DFT results

triclinic O30Ti7W6 (P1); r²SCAN+U; Js 0.011 T
tetragonal FeHf3Ru4 (P4/mmm); r2SCAN; Js 0.41 T; spin polarization ratio at the Fermi level 15 %
HfTi2GaC (P4/mmm); r2SCAN; Js 0.14 T; spin polarization ratio at the Fermi level 4 %
Ni7Cu (Fm-3m); r2SCAN; Js 0.64 T; spin polarization ratio at the Fermi level -73 %
Ba6PdAs2N (P21/c); r²SCAN+rVV10; Js 0.034 T; spin polarization ratio at the Fermi level 78 %
monoclinic Br6Ca2Ce (C2/m); r²SCAN+rVV10; Js 0.078 T
monoclinic Cr3Li4MnO16P4 (Pm); r²SCAN+U; Js 0.039 T
RbCd(SO4)2 (P-3); r2SCAN; Js 0.063 T; spin polarization ratio at the Fermi level -100 %
tetragonal CoMo4V5 (P4/mmm); r2SCAN; Js 0.12 T; spin polarization ratio at the Fermi level 24 %
Ti2Fe3Ga (P63/mmc); r2SCAN; Js 0.53 T; spin polarization ratio at the Fermi level 7 %
trigonal Cl2H2MnNiO2 (P3m1); r²SCAN+U+rVV10; Js 0.23 T
orthorhombic La5RhSb2 (Pnma); r²SCAN+rVV10; Js 0.009 T; spin polarization ratio at the Fermi level 1 %
monoclinic Co2NiPd6 (C2/m); r2SCAN; Js 0.66 T; spin polarization ratio at the Fermi level -67 %
monoclinic F8H2K2V (P21/c); r²SCAN+U; Js 0.065 T
cubic GaO6Sr2Tc (Fm-3m); r2SCAN; Js 0.20 T; spin polarization ratio at the Fermi level 100 %
orthorhombic Ag2C2La5 (Pbam); r2SCAN; Js 0.041 T; spin polarization ratio at the Fermi level 6 %
rhombohedral Mn4NbSc (R3m); r2SCAN; Js 0.53 T; spin polarization ratio at the Fermi level 41 %
tetragonal Cl3EuFr (P4/mbm); r²SCAN+rVV10; Js 0.47 T
tetragonal Fe3IrPd12 (P4/mmm); r2SCAN; Js 0.79 T; spin polarization ratio at the Fermi level -52 %
tetragonal CaO4RuSr (I4mm); r2SCAN; Js 0.25 T; spin polarization ratio at the Fermi level -100 %
orthorhombic rubidium vanadyl phosphate (RbVO(PO4)) (P212121); r²SCAN+U; Js 0.093 T
Li2PbUCl8 (P-1); r²SCAN+U; Js 0.067 T
monoclinic Ag2Se6TiV2 (C2/m); r2SCAN; Js 0.20 T; spin polarization ratio at the Fermi level 93 %
tetragonal Ag4F10Te (I4/m); r2SCAN; Js 0.11 T; spin polarization ratio at the Fermi level -100 %